{"compound": "Ti4VGa3", "space_group": "I4/mcm", "system": "(100) surface, 10.0 Å film", "method": "PET-OMat-S (machine-learned potential)", "surface energy σ [J/m²]": 2.05}